Computed values

crystal & symmetry & system & functional & E_f [eV per atom] & experiment \\
\hline
RbBH4 & P4_2/nmc, #137 & - & r2SCAN & -0.45 & RbBH4 (Fm-3m): formation enthalpy = -246 kJ/mol (298 K) \\
Mo2Te3 & C2/c, #15 & - & r2SCAN+rVV10 & -0.24 & - \\
Mn3ClF5 & Cmmm, #65 & - & r2SCAN+U & -2.70 & - \\
Sr3VO5 & P4/ncc, #130 & - & r2SCAN+U & -2.98 & - \\
Ge3MoN4 & R-3m, #166 & - & r2SCAN & -0.05 & - \\
BaFeCo8Si4 & I4/mcm, #140 & - & r2SCAN & -0.21 & - \\
K4Cr4Te7Se & R3m, #160 & - & r2SCAN+rVV10 & -0.77 & - \\
MoRu2Cu & Cmcm, #63 & - & r2SCAN & 0.09 & - \\
Ni2O3 & C2/m, #12 & - & r2SCAN+U & -0.94 & Ni2O3 (phase not stated): formation enthalpy = -489.5 kJ/mol \\
Ti7Si3 & P6_3mc, #186 & - & r2SCAN & -0.56 & - \\
LaNi2O3(NO2) & P-1, #2 & - & r2SCAN+U & -1.61 & - \\
V3Te2Se & C2/m, #12 & - & r2SCAN+rVV10 & -0.75 & - \\
Ba2GeSiP4 & Cmc2_1, #36 & - & r2SCAN & -0.73 & - \\
YScO3 & R-3, #148 & - & r2SCAN & -3.81 & - \\
BaSrZrO4 & Pbcm, #57 & - & r2SCAN & -3.39 & - \\
RuWO4 & P-42_1m, #113 & - & r2SCAN & -1.77 & - \\
Al8TaNb7O32 & P2, #3 & - & r2SCAN & -3.09 & - \\
ZnMoN2 & P-6m2 & - & r2SCAN & -0.34 & - \\
Cu5GaO3S & I4/mmm & - & r2SCAN+rVV10 & -0.55 & - \\
CoTi2Se4 & C2/m, #12 & - & PBEsol & -0.97 & - \\
MgCo4NiSi2 & P4/mmm & - & PBEsol & -0.35 & - \\
ZnSb & R-3m & - & r2SCAN+D4 & 0.02 & ZnSb (Pbca): formation enthalpy = -3.6 kcal/mol (298 K) \\
Pd3S8 & R-3, #148 & - & r2SCAN & -0.23 & - \\
InRuO3 & Pnma & - & r2SCAN & -1.30 & - \\
MgCo3Zn2 & P6/mmm, #191 & - & r2SCAN & 0.12 & - \\
AuGaGeO5 & P-1 & - & r2SCAN & -1.30 & - \\
Te2S4 & Cmc21 & no spin & r2SCAN+rVV10 & 0.05 & - \\
La2CuSiN4 & C2/m, #12 & - & r2SCAN & -1.06 & - \\
TaRhGe & Pnma, #62 & - & r2SCAN+D4 & -0.59 & - \\
ZrTi2Rh & Cmcm, #63 & - & PBEsol & -0.37 & - \\
Mg3PN & Pm-3m, #221 & - & r2SCAN & -0.88 & - \\
Zn2SeS & Pna2_1, #33 & - & HSE06 & -0.92 & - \\